[PBEsol ΔSCF on r²SCAN+rVV10 geometries] Mo(110)-(2×1) with 0.5 ML of O in threefold hollow sites, surface Mo atom (bonded to O and 10 Mo, and to N of the adsorbate; 1.1 Å below the adsorbate-free surface's top heavy atom) beside the adsorbed product of the step NH3 → NH2* + H* (NH3 dissociates at a bond to H), at a coverage of 0.89/nm² (remark: the product may have lower forms): EB(Mo 3d5/2) (EF = 0, calibrated to one experimental line) = 228.10 eV, Mo 3d5/2 binding energy shift relative to the substrate peak = 0.20 eV